Simulation summary

AM05 predicts that NiSn (space group C2/m) has a D(E) averaged from about 0.2 eV below to about 0.2 eV above EF of 0.355 states/eV per atom.
LDA (VWN) gives TaRuCo2 (space group I4/mmm) a D(E) averaged from about 0.2 eV below to about 0.2 eV above EF of 0.856 states/eV per atom and an average Fermi velocity of 2.941 10⁵ m/s.